crystal	space group	system	functional	IP [eV]
NaNbO3	R3c	(11-20) surface, 5.5 Å film	GGA-PBEsol	5.85